Calculations on In2Ag4MgCa (R-3m, #166) with r²SCAN yield a 450 nm reflectance of 63 %, a 550 nm reflectance of 72 %, a 633 nm reflectance of 71 % and a 650 nm reflectance of 70 %.

Calculations on NbZrN2 (Pbcm, #57) with HSE06 yield a calculated electronic band gap of 0.00 eV.

Calculations on Cs2ThTe3 (C2/m) with r2SCAN+rVV10 yield a mean Bader effective charge QB of Cs of 0.76 e, a mean Bader effective charge QB of Th of 2.08 e and a mean Bader effective charge QB of Te of -1.20 e.

With r2SCAN+U+rVV10, we obtain for VSnTlI6 (P312, #149) a first-neighbor distance r(V–I) of 2.84 Å, a first-neighbor distance r(Sn–I) of 3.02 Å and a first-neighbor distance r(Tl–I) of 3.40 Å.